When TaC in P63/mmc (started as wurtzite) is calculated with WC, the calculated band gap is 0.00 eV.

We ran PBEsol0 on Rb₂SBr₄ in I4/mmm (shear strain of +4.5% between the [100] and [001] directions) and found that its calculated band gap is 3.80 eV.